First-principles data

* TlHF3 [C2/c]: r2SCAN electron mass (at 2° from c) 1.1 m_e, electron mass (at 2° from the normal to the bc plane) 2.2 m_e, electron mass (along b) 9.4 m_e